* orthorhombic CsMo₃₀Sb₁₂P₂₄ (space group Pmm2, #25), element: Sb: r2SCAN+rVV10 range of the isomer shifts of ¹²¹Sb's sites 0.62 mm/s, quadrupole coupling of ¹²¹Sb 16.15 mm/s